Computed values

Within r²SCAN, a (100)-oriented LaSc2Ga2 surface (I4/mmm, #139) (8.8 Å film) is found to have a surface energy of 1.3 J/m2. Within MS2, a neutral N interstitial in Sc2In3AlN6 (Cm, #8) (24-atom cell) is found to have a net spin moment of the cell of 1 μB and a largest spin moment on one atom of 0.265 μB. Within DFT-LDA, the (100) surface of Mg2C3 (Pnnm) (15.8 Å film) is found to have a calculated band gap of 1.4 eV. Within DFT-LDA, Mn3ReAl2 (Amm2, #38) is found to have a density of states within about 0.4 eV of the Fermi level of 0.704 states/eV per atom. a (11-20)-oriented Mg2CdZnSe4 surface (P3m1, #156) (8.3 Å film) was studied in HSE, where its surface energy equals 0.3 J/m2. Within r²SCAN+SOC, a neutral Pd-on-In antisite (next to 7 Pd and 1 Pt) in PtPd3In4 (R-3m, #166) (32-atom cell, from the pure elements) (remark: doubtful: it includes the strain energy of another functional's geometry) is found to have a defect formation energy of 0.2 eV. A neutral Al-on-C antisite (next to 6 Nb) in TiNb5Al2C4 (P-3m1, #164) (48-atom cell, from the pure elements) was studied in HSE (remark: doubtful: it includes the strain energy of another functional's geometry), where its defect formation energy equals 5.6 eV. A neutral vacancy on the Y sublattice in CaYNi2As2 (P63/mmc, #194) (36-atom cell, from the pure elements) was studied in GGA-PBEsol, where its defect formation energy equals 4.8 eV. A neutral vacancy on the Zn sublattice (site 2 of 4) in MgCdZn4S6 (P3m1, #156) (36-atom cell, from the pure elements) was studied in MACE-MPA-0 (machine-learned potential), where its defect formation energy equals 3.9 eV. Hg substituting for Na in NaHF2 (Pnnm) (1 in 8) was studied in DFT-LDA (remark: doubtful: it includes the strain energy of another functional's geometry), where its substitution energy equals 5.0 eV. a (001)-oriented B-tantalum(V) oxide surface (5.4 Å film) was studied in SevenNet-l3i5+D3(BJ) (machine-learned potential), where its surface energy equals 1.7 J/m2. AlGa3TeS2Se (Cm) was studied in rev-vdW-DF2, where its mean distance from Te to its 3 nearest neighbours equals 2.641 Å and its mean distance from S to its 3 nearest neighbours equals 2.386 Å. Within HISS, a neutral Gd vacancy (site 2 of 2) in Gd2ZnO4 (C2/m) (28-atom cell) (remark: doubtful) is found to have a net spin moment of the cell of 46 μB and a largest spin moment on one atom of 6.913 μB. a (010)-oriented Ta2NbW3 surface (Cmmm, #65) (20.4 Å film) was studied in HSE, where its density of states within about 0.2 eV of the Fermi level equals 0.688 states/eV per atom. Within GGA-PBEsol, NaLiTa2S4 (P-3m1, #164) is found to have an elastic Debye temperature of 390.5 K. Within r²SCAN, CoGaB2O6 (R-3) is found to have a lattice constant a of 4.512 Å and a lattice constant c of 13.95 Å. Within PET-OMat-S (machine-learned potential), a neutral vacancy on the Ge sublattice in Sr2Ga2Ge (C2/m, #12) (30-atom cell, from the pure elements) is found to have a defect formation energy of 1.7 eV. Experimentally, undoped GeO2 (hexagonal, quartz type, P3121) has a band gap of 6.6 eV. A Cd atom occupying a Ge lattice site in α-quartz germanium oxide (P3121, #152) (1 in 9) was studied in r²SCAN, where its calculated widest gap near the Fermi level equals 2.649 eV and its calculated gap between filled and empty levels equals 0.497 eV. Within MACE-MPA-0 (machine-learned potential), an As atom occupying a Si lattice site in YRh4Si2 (P42/mnm, #136) (1 in 8) is found to have a substitution energy of 0.4 eV. Within GGA-PBEsol, the (001) surface of ScNbGe (I4/mmm) (22.2 Å film) is found to have a work function of 3.0 eV. Within r²SCAN, a neutral vacancy on the O sublattice (site 2 of 3) in CdZn2O3 (Cc, #9) (36-atom cell) is found to have a mean outward shift of the defect site's first shell of neighbours of -0.138 Å and a largest shift of a host atom of 0.461 Å. A neutral Pb vacancy (site 2 of 3) in Pb3Sn2SeTe4 (Cm) (30-atom cell, from the pure elements) was studied in WC (remark: doubtful: it includes the strain energy of another functional's geometry), where its defect formation energy equals 1.8 eV. Within r²SCAN+SOC, a (001)-oriented WSTe surface (F-43m, #216) (15.2 Å film) is found to have a density of states within about 0.2 eV of the Fermi level of 0.581 states/eV per atom. a (010)-oriented Y2Ni3B6 surface (Cmmm, #65) (12.9 Å film) was studied in SevenNet-l3i5 (machine-learned potential), where its surface energy equals 2.6 J/m2.